DFT results

According to optB88-vdW//rev-vdW-DF2, H₂* on Si-terminated tetragonal WSi₂(112) with F* preadsorbed at 7.2 nm⁻² (A = 1.24 nm²) (remark: the same calculation in rev-vdW-DF2 missed its lab check on clean surfaces; the surface itself rearranges; may include a further rebuilding of the surface) has an adsorption energy E_ads (negative = bound) of -0.12 eV and an adsorption energy difference from the bare surface (positive if weaker) of -0.04 eV.

At the rev-vdW-DF2 level, CH3OH adsorbed on Ru(0001) precovered with 2.9 PF3 per nm² (1.02 nm² cell) shows a total net Bader charge summed over the adsorbate atoms of 0.07 e, an adsorption-induced work function shift Δφ of -0.54 eV and a largest harmonic frequency of the adsorbed species of 3571 cm-1.

According to r2SCAN-D4//ωB97X-D3(BJ), the gas-phase ligand exchange between Zr(N(CH₃)₂)4 and BH₃ yielding ZrH(N(CH₃)₂)3 and BH₂N(CH₃)₂ (remark: not checked against measurements; a lower saddle may exist) has an enthalpy of the singlet transition state for step 2 of 2 relative to the separated reactants at 298 K of -87.9 kJ/mol.

At the r2SCAN + a Boltzmann size-effect model level, CoPtO₂ delafossite ((0001) surface orientation, in-plane transport direction orthogonal to [11-20], no grain boundaries, purely diffuse surface scattering) (remark: not checked against measurements; its bulk resistivity comes from a calculation that missed its lab check) shows a 295 K resistivity of a square nanowire, 5 nm × 5 nm cross-section of 28.1 μΩ-cm, a 295 K resistivity of a square nanowire, 10 nm × 10 nm cross-section of 15.1 μΩ-cm and a 295 K resistivity of a square nanowire, 20 nm × 20 nm cross-section of 8.54 μΩ-cm.